amorphous LuSi (a-LuSi), rapidly cooled from the melt, vibrations excluded by LDA + Kubo-Greenwood on PBEsol geometries (remark: the same calculation in r2SCAN missed its lab check on glasses; a learned potential made the glass) => resistivity at 0 K 241 μΩ-cm
the gas-phase reaction TaFCl4 → TaCl4 + F by a collision-limit estimate on ωB97M(2)//PBE0-D3(BJ) (remark: not checked against measurements) => upper bound on log10(k∞/s⁻¹) at 200 °C -39.4, upper bound on log10(k∞/s⁻¹) at 300 °C -29.5, upper bound on log10(k∞/s⁻¹) at 400 °C -22.6
reaction Ta((CH3)3CN)(N(CH3)2)3(g) + 3 Al(CH3)3(g) → Al3Ta(s) + CH3C(CH2)CH3(g) + 3 CH3NCH2(g) + 4 C2H4(g) + HCN(g) + 7 H2(g) by rev-vdW-DF2 (remark: this method missed its lab check, putting depositions too far uphill) => reaction energy (electronic) 10.19 eV, Gibbs reaction energy at 200 °C, all gases at 1 bar each 1.73 eV, Gibbs reaction energy at 300 °C, all gases at 1 bar each 0.28 eV, Gibbs reaction energy at 400 °C, all gases at 1 bar each -1.17 eV
monolayer WS2 on monolayer MoS2 in the antiparallel AbA BaB configuration, stacking listed bottom to top, anions in uppercase, layers strained to a common in-plane lattice constant by optB86b-vdW (remark: not checked against measurements; sensitive to the choice of valence shells) => perpendicular distance between facing atomic planes of neighbouring layers 3.066 Å
Ir(111) slab with a p(2×2) array of O adatoms in threefold fcc positions (¼ monolayer), surface Ir atom (bonded to O and 9 Ir, and to B of the adsorbate; 1.1 Å below the adsorbate-free surface's top heavy atom) beside intact adsorbed BH3, surface coverage 0.98 nm⁻² by r2SCAN+rVV10 (remark: at best metastable, as a reacted form is lower) => Ir–O bond length 2.06 Å, Ir-Ir bond length (min) 2.67 Å, Ir-Ir bond length (max) 2.79 Å, iridium–boron bond distance to the adsorbate 2.06 Å
clean (110) facet of Mo, reaction Ru(EtCp)2 → C14H17Ru* + H* (by C-H scission; Ru(EtCp)2 = bis(ethylcyclopentadienyl)ruthenium) at a full inhibitor layer of trimethoxy(propyl)silane (bound by Si(nPr)(OMe)3 → SiC5H13O2* + CH2O* + ½ H2; 2.0 per nm²), less one molecule per cell,, A = 1.54 nm², P = 10 Pa by transition-state theory on r2SCAN+rVV10 (remark: not checked against measurements; with estimated vibrations) => Ea(from adsorbed state, 250 °C) in the Arrhenius rate law 0.07 eV, log10 A (s⁻¹), reaction from the adsorbed state, 250 °C 13.1, log10 of the forward rate constant from the adsorbed state (s⁻¹) at 250 °C 12.4, log kb (base 10, backward reaction, s⁻¹) at 250 °C 1.5, log10 of the reactive uptake coefficient at 250 °C 0.0
ZnP4 (P41212) by rev-vdW-DF2 (remark: not checked against measurements) => ΔGf at T = 200 °C (harmonic, reference states: solid Zn, black P) -0.117 eV/atom, ΔGf at T = 300 °C (harmonic, reference states: solid Zn, black P) -0.117 eV/atom, ΔGf at T = 400 °C (harmonic, reference states: solid Zn, black P) -0.118 eV/atom
SiCl2N(CH3)2 adsorbed on Si-terminated TiSi(210) (axes b < c < a) by rev-vdW-DF2 (remark: this method missed its lab check) => formation energy against CH4(g), NH3(g), SiH4(g), HCl(g) and H2(g) -2.01 eV
Rh_3 on clean α-MoO3(010), best structure from the search, no reaction with the substrate by DFT-PBEsol (remark: the same calculation in r2SCAN+rVV10 missed its lab check; an atom lies within the surface) => binding energy of one atom to the rest of the adsorbed cluster, relative to an isolated adatom (positive if bound) 0.56 eV
low-density amorphous InGaZnO4 (5.53 g/cm³), O atom (bonded to 2 Ga and 1 Zn; 3.81 Å from the defect) at an O vacancy (charge +2; the missing O was bonded to 1 Ga and 2 Zn; nearest metals Zn at 2.2 Å, Ga at 2.3 Å, Zn at 2.5 Å, Zn at 3.1 Å and Ga at 3.7 Å) by DFT-r2SCAN (remark: not checked against measurements; a learned potential made the glass; without the cell's charged background, about 0.2 eV higher per unit of positive charge; with the core hole its sign may differ) => O 1s binding energy shift in the initial-state approximation, relative to the O mean in the pristine film -0.18 eV, O 1s binding energy shift without final-state effects, relative to the same atom in the absence of the defect 0.08 eV
electron-induced dipolar dissociation of gaseous Ir(O2CH)2 into Ir(O2CH)⁺ and O2CH⁻ by r2SCAN-D4//ωB97X-D3(BJ) (remark: not checked against measurements) => thermodynamic threshold energy at 0 K 9.81 eV
AlMe2Cl adsorbed on bare α-quartz SiO2(0001), closed by siloxane bridges, intact molecule, surface coverage 0.70 nm^-2 by r2SCAN+rVV10 => length of the shortest adsorbate-to-surface Al-O bond 2.25 Å, largest adsorption-induced change in Al-Cl bond length 0.028 Å, largest adsorption-induced change in Al-C bond length 0.010 Å
reaction SiH2N(CH3)2* → SiHN(CH3)2* + H* on Si-terminated ZrSi2(021) (axes c < a < b) by harmonic transition-state theory on RPBE//rev-vdW-DF2 => log10 of the forward rate coefficient in s⁻¹ at 200 °C 9.0, log10 of the forward rate coefficient in s⁻¹ at 300 °C 9.7, log10 of the forward rate coefficient in s⁻¹ at 400 °C 10.2, log10 of the reverse rate coefficient in s⁻¹ per surface site at 300 °C, for unit coverages of the reacting species 6.5
alpha-YAl3 by RPBE (remark: not checked against measurements) => ballistic conductance per unit area across the (0001) plane 0.557 ×10¹⁵ S/m², ballistic conductance per unit area across the (10-10) plane 0.312 ×10¹⁵ S/m², ballistic conductance per unit area across the (11-20) plane 0.320 ×10¹⁵ S/m², ballistic conductance per unit area across the (10-11) plane 0.480 ×10¹⁵ S/m², direction-averaged specific Sharvin conductance 0.415 ×10¹⁵ S/m²
reaction Ni(dmap)* → Ni(CH3N(CH3)CH2C(CH3)O)* + H* on Al/Ni-terminated NiAl(110), dmap: 1-dimethylamino-2-propoxide by rev-vdW-DF2 (remark: this method puts whole depositions too far uphill) => ΔE of reaction with adsorbates at infinite separation 0.75 eV
polar orthorhombic (Pca21) ZrO2 with Sn on 3.12% of the cation sites, stress-free, one quasi-random Zr31SnO64 cell, uniform polarization reversal through the tetragonal structure by DFT-r2SCAN (remark: not checked against measurements) => barrier height for polarization switching 39.9 meV per formula unit, energy of the switched state referenced to the as-built state, dopants staying on the same sites 0.1 meV per formula unit, half the switched polarization along c 50.3 μC/cm2
gas-phase reaction AlHCl2 → AlHCl + Cl by PBE0-D3(BJ) => Al-L bond length in the reactant (L = leaving ligand, bound through Cl) 2.081 Å, total bond order to the leaving ligand (Wiberg-Mayer analysis) 0.97, inverse compliance constant of the breaking bond 269 N/m, QTAIM charge of the leaving ligand in the reactant -0.82 e, electronic bond dissociation energy without fragment relaxation 490 kJ/mol
clean W(110) single-crystal surface, ordered monolayer of the carboxylic acid C12H24O2 (R-COOH → RCOO* + ½ H2, R = undecyl), 3.54 molecules/nm², 1 per cell by BEEF-vdW on rev-vdW-DF2 geometries (remark: not checked against measurements; a carboxylate has bent over, and binds through its carbon too) => monolayer formation energy per molecule from the uncoated substrate and the vapor (negative values favorable) -2.38 eV
C2H2 adsorbed on the bare (0001) facet of Ru, intact molecule, surface coverage 0.99 nm^-2 by r2SCAN+rVV10 => Φ(with adsorbate) − Φ(without adsorbate) -0.42 eV
B2 ruthenium monoaluminide (Pm-3m), Ag-on-Ru substitution by DFT-PBEsol (remark: not checked against measurements) => relaxation volume 3.3 Å^3, dE_f/dε for biaxial strain in the (001) plane, tension positive -48 meV/%, ∂E_form/∂ε for [100] uniaxial loading with free lateral relaxation, tensile strain positive -16 meV/%
ceria (cerium(IV) oxide) (Fm-3m), W in an interstitial position by G₀W₀@r2SCAN + r2SCAN relaxation energies (remark: a lower state may be missing; spin-orbit coupling matters here, and is left out; less sure for a partly filled d or f shell; r2SCAN misplaces the host's 4f levels; a charge may not be stable; the host's gap may be too narrow; not converged with the cell's size; not checked against measurements) => (3+/2+) defect level above the top of the valence band 1.83 eV
atomic H on the Pt(111) surface, 2.1 H atoms/nm², most stable site by rev-vdW-DF2 => vibrational wavenumber of H in the frozen host (lowest of its three modes) 364 1/cm, ν_mid(H) (middle of 3 modes, fixed host) 375 1/cm, wavenumber ν̃ of the highest of three localised hydrogen vibrations in a static lattice 2211 1/cm
niobium metal (Im-3m), S in an interstitial position by PBEsol + defect scattering theory => residual resistivity increase per at.% of defects, dilute limit 7.31 μΩ cm per at.%
gas-phase dissociation IrCp(CO)(OH2)⁺ → IrCp(CO)⁺ + H2O by ωB97M-V//ωB97X-D3(BJ) (remark: not checked against measurements) => dissociation energy (T = 0 K) 1.56 eV
clean TiN(100) slab, surface N atom (bonded to 5 Ti, and to Si of the adsorbate; 0.2 Å above the adsorbate-free surface's top heavy atom) beside reacted SiMe3Cl (split into C3H9Si (on N and Ti) and Cl (on Ti)), surface coverage 0.86 nm⁻² by PBEsol ΔSCF on r2SCAN+rVV10 geometries (remark: its lab check passed, but had no case like this; other products may be lower) => N 1s binding energy (referenced to the Fermi level, calibrated to one measured line) 397.72 eV, nitrogen 1s core-electron binding energy shift (ΔCEBE) from the same level in the substrate 0.28 eV
PBr2 + H⁻ channel of DEA to gaseous PHBr2 by ωB97M-V//ωB97X-D3(BJ) (remark: not checked against measurements) => thermodynamic threshold energy at 0 K 2.30 eV
the gas-phase reaction Fe(vtms)(CO)4 → Fe(vtms)(CO)3 + CO, vtms: vinyltrimethylsilane by a collision-limit estimate on ωB97M-V//PBE0-D3(BJ) (remark: not checked against measurements; a ground state's spin is unsure) => upper bound on log10(k∞/s⁻¹) at 200 °C 5.3, upper bound on log10(k∞/s⁻¹) at 300 °C 7.5, upper bound on log10(k∞/s⁻¹) at 400 °C 9.0
amorphous mixed oxide of indium, gallium and zinc in the atomic proportions 10:1:1, O atom (of those within 4 Å) whose 1s level changes most at an O vacancy (charge +2) by r2SCAN with half a core hole (remark: such values missed their lab check; a learned potential made the glass; some sites aren't minima in HSE06; some sites include a lasting rearrangement of the glass) => O K-edge XAS centroid (528–548 eV, 1 eV broadening, calibrated to the measured ZnO peak, averaged over 16 sites) 538.26 eV, min E_centroid across 16 sites for O K-edge XAS (528–548 eV, 1 eV broadening, calibrated on the measured ZnO peak) 537.77 eV, O K-edge absorption centroid (528–548 eV, 1 eV broadening, calibrated to the measured ZnO peak, maximum over 16 sites) 538.69 eV, site-to-site scatter of the normalized first moment of the O K-edge absorption spectrum (1σ, 16 sites) 0.31 eV, site-averaged O K-edge NEXAFS centroid for the 3 atoms with a first coordination shell of 3 In and 1 Zn (528–548 eV window, 1 eV broadening, calibrated to the experimental peak position of ZnO) 537.93 eV, O K-edge XAS centroid (528–548 eV, 1 eV broadening, calibrated to the measured ZnO peak, averaged over the 6 O sites bonded to 4 In) 538.17 eV
gas-phase reaction SiH2Me2 + H2O → SiHMe2(OH) + H2 by ωB97M-V//PBE0-D3(BJ) => 298 K reaction enthalpy -86.9 kJ/mol, ΔGr at 298 K and 1 bar -82 kJ/mol, ΔGr at 500 K and 1 bar -80 kJ/mol, ΔGr at 700 K and 1 bar -78 kJ/mol
the reaction CH3CHCH2* → CH3CHCH* + H* on Al/Co-terminated CoAl(110) by RPBE//rev-vdW-DF2 => activation barrier relative to the adsorbed reactant 0.30 eV, apparent activation barrier, referenced to the gas-phase reactant -0.14 eV
chlorinated monoclinic HfO2(-111) surface at a Cl coverage of 9.2 nm⁻², ligand transfer Cl* + CH3COOH → CH3COO* + HCl, which hands CH3COO to a top Hf atom (originally bonded to 4 O and 3 Cl), A = 1.31 nm² per surface cell by transition-state theory on ωB97M-V//r2SCAN+rVV10 (remark: r2SCAN+rVV10 missed its lab check on barriers; includes the strain of a crowded layer) => log10 of the rate in s⁻¹ at which a free site reacts over the barrier with the gas at 1 Torr, 150 °C -9.7, log10 of the rate in s⁻¹ at which a free site reacts over the barrier with the gas at 1 Torr, 250 °C -7.9, log10 of the rate in s⁻¹ at which a free site reacts over the barrier with the gas at 1 Torr, 350 °C -6.6, log10 of the kinetic constant in s⁻¹ for the adsorbed molecule passing over the barrier at 150 °C -4.5, log10 of the kinetic constant in s⁻¹ for the adsorbed molecule passing over the barrier at 250 °C -1.3, log10 of the kinetic constant in s⁻¹ for the adsorbed molecule passing over the barrier at 350 °C 0.9
a free-standing (011) film of 8 cation layers cut from polar orthorhombic (Pca21) ZrO2, polar axis c, with 1 × (O replaced by NH) on each face per 38 Å² cell, faces named by its polarization as cut by r2SCAN on r2SCAN+rVV10 geometries (remark: not checked against measurements) => parent-crystal ΔE vs. bulk monoclinic (P21/c) 50.0 meV per cation